Calculated properties

At the rev-vdW-DF2 level, NH3* on Ru(10-15) at an EtCp precoverage of 1.8 nm⁻² (periodic surface cell of 1.69 square nanometres) shows a d(N_ads–Ru_surf), shortest of 2.22 angstrom and a max. N-H bond length (adsorbate) of 1.03 angstrom.